Simulation summary

r2SCAN gives the (110) surface of rock-salt TaC (Fm-3m) (11.0 Å film) a N(E) within ~0.2 eV of EF of 0.342 states/eV per atom. PBE gives a (100) film of HfZrSi2 (about 11 Å thick (on the ordered crystal's own axes), with Ti for the outermost Zr) a N(E) within ~0.2 eV of EF of 0.584 states/eV per atom. r2SCAN gives MnFeNi2 (I-4m2) a N(E) within ~0.2 eV of EF of 0.446 states/eV per atom, an average electron speed at the Fermi level of 4.819 10⁵ m/s, a spin polarization near the Fermi level of -35.52 % and a highest spin moment of any atom of 3.641 Bohr magnetons. LDA predicts that Pt2GeSi (Pmc2_1) has a N(E) within ~0.2 eV of EF of 0.235 states/eV per atom. PW91 predicts that a hafnium monosilicide(10-10) slab (P6_3/mmc) (12.8 Å film) (remark: doubtful) has a N(E) within ~0.2 eV of EF of 0.274 states/eV per atom. PW91 gives WNi (P4/mmm) a N(E) within ~0.2 eV of EF of 0.957 states/eV per atom. PBE predicts that a WNb(010) slab (Cmmm) (13.7 Å film) has a N(E) within ~0.2 eV of EF of 0.807 states/eV per atom. PBE predicts that a tungsten digermanide(001) slab (I4/mmm) (16.4 Å film) has a N(E) within ~0.2 eV of EF of 0.622 states/eV per atom. PBE gives a Ru2GeSi(110) slab (P4/mmm) (8.3 Å film) a N(E) within ~0.2 eV of EF of 0.457 states/eV per atom. r2SCAN predicts that a Ni4As3Bi(100) slab (Imm2) (7.3 Å film) has a N(E) within ~0.2 eV of EF of 0.531 states/eV per atom. When Ni3Fe (Pm-3m) is measured, the ordered moment is 3.1 μB (single crystal, for Fe, 300 K, atomically ordered, neutron scattering). PBE gives awaruite (Ni3Fe) a N(E) within ~0.2 eV of EF of 0.727 states/eV per atom, an average electron speed at the Fermi level of 3.348 10⁵ m/s, a spin polarization near the Fermi level of -59.65 % and a highest spin moment of any atom of 2.939 Bohr magnetons. WC predicts that a TaNiSi(110) slab (F-43m) (6.0 Å film) has a N(E) within ~0.2 eV of EF of 0.608 states/eV per atom.